{"compound": "molybdenum", "space_group": "#229", "system": "randomly distributed Sn_Mo substitutional defects, 3.0 defects per 100 lattice sites", "method": "DFT-PBEsol", "typical spacing from one tin atom to the closest other tin atom [angstrom]": 5.31, "typical separation of Sn from its nearest Mo neighbour [angstrom]": 2.77, "typical spacing from one molybdenum atom to the closest other molybdenum atom [angstrom]": 2.68}